Simulation summary

Al2CoFe (Pmma); r²SCAN; Co–Al nearest-neighbor distance 2.44 Å; Fe–Al nearest-neighbor distance 2.48 Å
MgRh2CuB (P4/mmm); r²SCAN; magnitude of CQ(B) 0.612 MHz; maximum boron nuclear quadrupole resonance (NQR) frequency 0.306 MHz
Pa2Ir6B (Fm-3m); r²SCAN; Pa 6d partial density of states at the Fermi level per eV per Pa atom 0.058; Pa 5f partial density of states at the Fermi level per eV per Pa atom 0.20; Ir 5d partial density of states at the Fermi level per eV per Ir atom 0.60; B 2p partial density of states at the Fermi level per eV per B atom 0.010
SnTaP3O12 (R3c); r²SCAN; r2SCAN band gap without spin-orbit coupling 4.39 eV
GaNi3Mg2 (P63/mmc); r²SCAN; ε″ (interband, 0.5 eV) 66; ε″ (interband, 0.75 eV) 52; ε″ (interband, 1 eV) 45; ε″ (interband, 1.25 eV) 31; ε″ (interband, 1.5 eV) 26; ε″ (interband, 2 eV) 15
SnY3Tl3S8 (R-3m); r²SCAN + spin-orbit coupling; magnitude of the valence-band spin splitting 0.00 meV; valence-band linear Rashba/Dresselhaus spin-splitting coefficient 0.00 eV Å; conduction band spin-splitting energy 0.00 meV; conduction band spin splitting parameter αc 0.00 eV Å
Cu2Rb4SbP (Amm2); r²SCAN+rVV10 shifted to the HSE06 gap; n(0) 2.46; optical permittivity ε_opt 6.03; refractive index at 589 nm 2.91; long-wavelength birefringence 0.328; optical birefringence at 589 nm 0.555; optical absorption edge at 1 μm⁻¹ (direct transitions only) 2.35 eV
NiSbP2O8 (P21/m); r²SCAN+U; Ni 3d electron count per atom (filled states) 8.2; centre of gravity of the occupied Ni 3d states with respect to the top of the valence band -4.05 eV; Sb 5s electron count per atom (filled states) 1.4; centre of gravity of the occupied Sb 5s states with respect to the top of the valence band -7.82 eV; Sb 5p electron count per atom (filled states) 1.2; centre of gravity of the occupied Sb 5p states with respect to the top of the valence band -7.01 eV